Calculated properties

formula	system	theory	calculated direct band gap [eV]
defect chalcopyrite mercury gallium telluride	-	HSE06@PBE	1.455
half-Heusler TiNiSi	under an applied pressure of 15 GPa	GW (G0W0@PBE)	2.133